Calculated properties

Within DFT-PBE, the (110) facet of YAgIn in I4mm (4.9 Å thick film) is found to have a surface energy of 0.70 J/m².
The (010) facet of ScNbSi<sub>4</sub> in Amm2 (5.5 Å thick film) was studied in DFT-PBE, where its surface energy equals 1.83 J/m².
Within DFT-PBE, the (010) facet of NbTiGe<sub>2</sub> in Cmmm (7.2 Å thick film) is found to have a surface energy of 1.10 J/m².
As measured, GaAs (zinc-blende, F-43m) has a surface energy of 0.86 J/m² ((110) face). The (001) facet of SC16 GaAs (10.6 Å thick film) was studied in SCAN (remark: doubtful: it includes the strain energy of another functional's geometry), where its surface energy equals 0.55 J/m².
Within DFT-PBEsol, the (010) facet of Ba<sub>2</sub>LaNbO<sub>6</sub> in C2/m (12.1 Å thick film) is found to have a surface energy of 1.00 J/m².
Within r²SCAN+SOC, the (001) facet of B32 NaTl (17.3 Å thick film) (remark: doubtful: it includes the strain energy of another functional's geometry) is found to have a surface energy of 0.44 J/m².
The (001) surface of tetragonal WSi2 in I4/mmm (11.7 Å film) was studied in DFT-PBE (remark: doubtful: it includes the strain energy of another functional's geometry), where its surface energy equals 2.53 J/m².
Within DFT-PBEsol, the (0001) facet of VAlO<sub>3</sub> in R-3 (18.2 Å thick film) is found to have a surface energy of 1.70 J/m².
The (100) facet of TaVP<sub>2</sub> in Imm2 (4.8 Å thick film) was studied in DFT-PBEsol, where its surface energy equals 3.02 J/m².
Within DFT-PBEsol, the (0001) facet of alpha-quartz GeO<sub>2</sub> (5.7 Å thick film) is found to have a surface energy of 1.78 J/m².
The (10-10) surface of wurtzite InN in P63mc (6.2 Å film) was studied in PET-MAD-S 1.6 (machine-learned potential), where its surface energy equals 1.31 J/m².
Within PET-MAD-S 1.6 (machine-learned potential), the (11-20) facet of AgHF<sub>2</sub> in R-3m (3.7 Å thick film) is found to have a surface energy of 0.24 J/m².
Within DFT-PBE, the (010) facet of LaPt<sub>2</sub>GeSi in Pmm2 (10.8 Å thick film) (remark: doubtful: it includes the strain energy of another functional's geometry) is found to have a surface energy of 1.07 J/m².
Within PET-MAD-S 1.6 (machine-learned potential), the (001) facet of TiMo in P2<sub>1</sub>/m (5.1 Å thick film) is found to have a surface energy of 2.68 J/m².
Within PET-MAD-S 1.6 (machine-learned potential), the (100) surface of CaBeZnGe2 in P4/nmm (4.0 Å film) is found to have a surface energy of 0.91 J/m².
The (111) facet of cubic Mg<sub>2</sub>Ge (7.3 Å thick film) was studied in WC (remark: doubtful: it includes the strain energy of another functional's geometry), where its surface energy equals 0.64 J/m².